Task: estimate the DFT (LDA) result for N substituting for C in a sheet of C (1 in 32) (remark: doubtful).
Answer: work function φ 3.6 eV